First-principles data

Q: What does HISS give for the Ga_As⁰ defect (site 2 of 3) in Ga8P3As5 (space group #3) (32-atom cell)?
A: The theoretical gap between the highest occupied and lowest unoccupied levels is 0.000 eV.

Task: estimate the optB88-vdW result for the Br_S defect (site 8 of 8) in TiZr2HfS8 (space group #1) (1 in 16).
Answer: theoretical gap between the highest occupied and lowest unoccupied levels 0.000 eV

Task: estimate the HSE06 result for WMg3N3 (space group #63).
Answer: theoretical gap between the highest occupied and lowest unoccupied levels 0.000 eV

Q: What does PBEsol give for the V_O⁰ defect (next to 3 In and 1 Mg) in In4CdMgO8 (space group #160) (28-atom cell)?
A: The theoretical gap between the highest occupied and lowest unoccupied levels is 0.000 eV.

Task: estimate the PBE0 result for Cd substituting for Li in Li2CuO2 (space group C2/m) (1 in 12).
Answer: theoretical gap between the highest occupied and lowest unoccupied levels 0.000 eV, total spin magnetic moment of the cell 5 μB and maximum atom-resolved spin moment 0.651 μB

Q: What does PBEsol give for the V_P⁰ defect (site 3 of 3) in In8P3Sb5 (space group #160) (48-atom cell) (remark: doubtful: it relaxed to a cell whose proportions differ from the given one's by over 8%)?
A: The theoretical gap between the highest occupied and lowest unoccupied levels is 0.000 eV.

Q: What does HSE06 give for the P_C defect in Al2Ta3C (space group #213) (1 in 4)?
A: The theoretical gap between the highest occupied and lowest unoccupied levels is 0.000 eV.

Q: What does PBEsol give for the Ga_Cd defect in InCdSbSe (space group #160) (1 in 7)?
A: The theoretical gap between the highest occupied and lowest unoccupied levels is 0.000 eV.

Task: estimate the r2SCAN result for the S_Se defect (next to 1 Pb and 5 Sn) in Sn3PbSe4 (space group #65) (1 in 16) (remark: doubtful: the cells may differ in a second way, such as a distortion that only some of them made, so their differences needn't come from the stated change).
Answer: theoretical gap between the highest occupied and lowest unoccupied levels 0.020 eV

Q: What does r2SCAN give for the V_Ga⁰ defect (site 2 of 8) in Ga8P5As3 (space group #156) (48-atom cell)?
A: The theoretical gap between the highest occupied and lowest unoccupied levels is 0.000 eV.

Q: What does LDA give for Pb substituting for In (site 1 of 2) in InGaAlSb3 (space group P3m1) (1 in 6)?
A: The theoretical gap between the highest occupied and lowest unoccupied levels is 0.000 eV.

Q: What does HSE06 give for the Cl_S defect (site 1 of 2) in Zn5HgS4Te2 (space group #146) (1 in 8)?
A: The theoretical gap between the highest occupied and lowest unoccupied levels is 0.173 eV, the total spin magnetic moment of the cell is 1 μB and the maximum atom-resolved spin moment is 0.307 μB.

Q: What does DD-RSH-CAM give for the Ge_N defect in Sn2CN2O (space group #56) (1 in 16)?
A: The theoretical gap between the highest occupied and lowest unoccupied levels is 1.028 eV, the total spin magnetic moment of the cell is 1 μB and the maximum atom-resolved spin moment is 0.097 μB.

Q: What does HISS give for the Ru_Sr defect in scheelite-type MoSrO4 (1 in 4)?
A: The theoretical gap between the highest occupied and lowest unoccupied levels is 3.761 eV, the total spin magnetic moment of the cell is 4 μB and the maximum atom-resolved spin moment is 3.399 μB.

Q: What does r2SCAN give for the V_Zn⁰ defect in ZnFrAs (space group #194) (24-atom cell)?
A: The theoretical gap between the highest occupied and lowest unoccupied levels is 0.000 eV.

Task: estimate the r2SCAN result for the Sn_Sb defect (site 1 of 3) in Ga7As4Sb3 (space group #1) (1 in 6).
Answer: theoretical gap between the highest occupied and lowest unoccupied levels 0.000 eV

Task: estimate the GAM result for the Sr_Ba defect in SnZnBa2 (space group #225) (1 in 16).
Answer: theoretical gap between the highest occupied and lowest unoccupied levels 0.000 eV

Task: estimate the rVV10 result for a neutral Cd-on-Hg antisite (site 3 of 3) in Cd4Hg3Te7 (space group P1) (28-atom cell).
Answer: theoretical gap between the highest occupied and lowest unoccupied levels 0.000 eV

Task: estimate the LDA result for the V_As⁰ defect (site 1 of 3) in Ga3PAs2 (space group #21) (24-atom cell).
Answer: theoretical gap between the highest occupied and lowest unoccupied levels 0.000 eV

Task: estimate the HSE06 result for the Sn_P defect (next to 4 Ga) in Al2Ga4N3P3 (space group #3) (1 in 6).
Answer: theoretical gap between the highest occupied and lowest unoccupied levels 0.000 eV

Q: What does PBEsol+D3 give for the Se_P defect in Ga3InPAs3 (space group #156) (1 in 4)?
A: The theoretical gap between the highest occupied and lowest unoccupied levels is 0.000 eV.

Q: What does r2SCAN give for Ge substituting for As (site 5 of 8) in InGa3Al4As8 (space group Cm) (1 in 24)?
A: The theoretical gap between the highest occupied and lowest unoccupied levels is 0.000 eV.

Task: estimate the LDA result for the Tl_In defect in tetragonal InAgS2 (1 in 8).
Answer: theoretical gap between the highest occupied and lowest unoccupied levels 0.016 eV

Task: estimate the PBEsol result for SnGe9Si6 (space group #160).
Answer: theoretical gap between the highest occupied and lowest unoccupied levels 0.117 eV